DFT results

Formula, Space group, System, Method, Remark, Result
gas-phase metathesis reaction Zr(N(CH3)2)4 + Si2H6 ⟶ ZrH(N(CH3)2)3 + CH3N(CH3)SiH2SiH3, -, -, ωB97M-V//ωB97X-D3(BJ), -, Eckart tunnelling factor κ at 100 °C for the highest TS 1; Eckart tunnelling factor κ at 200 °C for the highest TS 1; Eckart tunnelling factor κ at 300 °C for the highest TS 1; Eckart tunnelling factor κ at 400 °C for the highest TS 1
m-HfO2, -, "complex of a Lu substitutional on Hf and a Ti substitutional on Hf, charge 0, spin 1/2, about C1 symmetry, nucleus: O with 1 Ti at 2.08 Å and 2 Hf at 2.23 to 2.27 Å, with the most spin", r²SCAN on HSE06 geometries, in a test radical the isotropic part was over 25% off the all-electron value, ¹⁷O Fermi contact term -85.3 MHz; electron–nuclear dipolar coupling constant T for ¹⁷O (A∥ = A_iso + 2T) -105 MHz
aluminum nitride AlN, -, "complex of a B substitutional on Al and a Ca substitutional on Al, charge 0, spin 1/2, about Cs symmetry, nucleus: Al with 4 N at 1.87 to 1.92 Å, 1.92 Å from the atom with the most spin", PBEsol on HSE06 geometries, -, ²⁷Al CQ 4.56 MHz; atomic spin population (Voronoi partitioning) 0.003 electrons
O vacancy with 2 N in place of 2 O beside it near the interface of amorphous Al2O3 on monolayer MoS2, -, "depth in a-Al2O3 = 1.5 Å, relative to interface 1", HISS, one site in one model; includes a wider rearrangement of the stack; its depth differs with its charge; the same calculation in HSE06 missed its lab check, "Fermi level at the +3/+1 charge-state crossover, relative to the monolayer MoS2 VBM 0.80 eV"
*SiBr2I2 → *SiBrI2 + *Br on Mo5Si3(110) (Si-terminated), -, -, harmonic transition-state theory on r²SCAN+rVV10//rev-vdW-DF2, the same calculation in rev-vdW-DF2 missed its lab check on barriers; a much lower path may exist; DFT didn't follow the whole path, "log10 k_fwd (s⁻¹) at 200 °C -5.5; log10 k_fwd (s⁻¹) at 300 °C -2.3; log10 k_fwd (s⁻¹) at 400 °C 0.0; log₁₀(k_−1/s⁻¹), reverse step, per site with θ = 1 for each reacting adsorbate, T = 300 °C -5.4; log10 of the reaction probability per gas-surface collision at 300 °C -0.1"
GaN with SiO2 films on its polar faces, -, O atom (bonded to 2 Si at 1.60 to 1.64 Å with an angle of 157°; 2.2 Å from the defect's centre; 3.1 Å into the amorphous SiO2 from the interface at the Ga face (0001) of GaN) at an O vacancy (charge 0; 2.5 Å into the amorphous SiO2 from the interface at the Ga face (0001) of GaN) in a stack, r²SCAN ΔSCF on HSE06 geometries, atoms' shifts narrowly missed their lab check; one small model of the interface, O 1s binding energy shift relative to the average inside the defect-free amorphous SiO2 -0.38 eV
non-crystalline Ta2O5, -, "reaction Ta-O + CH3OH → Ta-OCH3 + H-O of one molecule with one Ta-O bond, at one Ta–O–Ta bridge of 171° chosen for a low-energy transition state and product, scissile bond 1.97 Å, 6 O around the attacked Ta, 2 Ta around the leaving O", r²SCAN+rVV10, this method missed its lab check on reaction energies; a learned potential made the glass; other bonds change too; the search is unsure in glasses with a metal; the attacked bond doesn't fully break, free energy change of the reaction at 25 °C with every gaseous species at 1 bar -0.11 eV; free energy change of the reaction at 400 °C with every gaseous species at 1 bar 0.64 eV; free energy change of the reaction at 900 °C with every gaseous species at 1 bar 1.58 eV
hexagonal 2H-WS2 (P63/mmc) with W sites 4.17% occupied by Os (7.7×10²⁰ dopants/cm³), -, "bulk, supercell with neutral dopants, fixed undoped r2SCAN+rVV10 lattice, Wyckoff site symmetry mm2, spin-orbit coupling omitted", HSE06 on r²SCAN+rVV10 geometries, not checked against measurements; the valence band edge is ill-defined, "calculated mean height above the valence band edge of the impurity band in the forbidden gap 0.27 eV; calculated bottom of the impurity band in the band gap, measured from the valence band maximum 0.18 eV; calculated in-gap impurity band top (VBM = 0) 0.33 eV; fractional occupancy f of the in-gap impurity band 100 %; percentage osmium character of the dopant-induced band in the gap 21 %; contribution from the neighbours of Os to the impurity band in the band gap 12 %"
wurtzite GaN, P63mc, "B on Ga's site next to interstitial Be, charge +2, Cs symmetry, local vibrational mode: the 12th highest of 13, shared by the defect's Be and B, in a phonon gap", r²SCAN, -, fractional contribution to the kinetic energy of the mode from one nitrogen atom located 1.46 Å from the defect boron 0.03; kinetic energy fraction of the mode localized on a Ga atom near the defect 0.02; tilt of the defect Be atom's oscillation direction away from the c-axis 89 deg
atomic phosphorus adsorbed on the aluminum-terminated (110) surface of Al3Ti, -, "phosphorus coverage of 1.4 nm⁻², most stable position", rev-vdW-DF2, -, h_P above the clean-surface top atomic plane 1.19 Å; P–Al nearest-neighbour distance 2.33 Å; P–Ti nearest-neighbour distance 2.48 Å; Bader charge on P -1.59 e
Ga dangling bond (backed by three N) with Mg in place of the Ga near the interface of HfO2 on GaN(0001), -, "interface 1 (HfO2 on Ga-polar GaN(0001)), 0.7 Å into the GaN", HSE06, one site in one model; shallow levels aren't counted, charge state with the lowest formation energy at every Fermi level in the GaN gap 0.00 e
a-InZnO (In:Zn = 1:5), -, "O atom (neighbours Zn at 1.88 Å (which has 3 O), Zn at 1.90 Å (4 O), Zn at 1.92 Å (4 O); 3.35 Å from the defect) at an O vacancy (charge 0; the missing O was bonded to 4 Zn; nearest metals Zn at 1.6 Å, Zn at 1.7 Å, Zn at 1.8 Å, Zn at 2.0 Å and Zn at 3.4 Å)", HSE06 ΔSCF on r²SCAN geometries, not checked against measurements; a learned potential made the glass, core-electron binding energy shift ΔCEBE of O 1s from the O mean in the defect-free film -0.62 eV